First-principles data

Q: What does r2SCAN give for an O atom (bonded to 1 In, 2 Ga and 1 Zn; 3.01 Å from the defect) at an O vacancy holding one H (charge -1; as H on metal; the missing O was bonded to 2 In and 1 Ga; nearest metals In at 1.8 Å, Ga at 2.1 Å, In at 2.4 Å, In at 3.5 Å and Ga at 3.5 Å) in amorphous InGaZnO4 (cooled at 270 K/ps) (remark: such values missed their lab check; a learned potential made the glass; it may ionize in a larger cell; metals trap two of the electrons, and in HSE06 such forms are almost never as stable as charge +1; the sign means little, as η is near 1)?
A: The ¹⁷O quadrupole coupling constant (C_Q) is -1.13 MHz and the ηQ is 0.91.